Simulation summary

formula & space group & theory & theoretical band gap [eV] \\
\hline
La4Mg5Co2 & P2/m, #10 & r2SCAN & 0.0 \\
C12H8N4NiO2 & P2_1/c, #14 & r2SCAN+rVV10 & 2.0 \\